Computed values

Task: estimate the DFT-r2SCAN result for In$_2$Ag$_2$GeSe$_6$ (Cc) (elements: Ge and In).
Answer: formation energy E$_f$ of the most favorable Ge–In swap defect 1.18 eV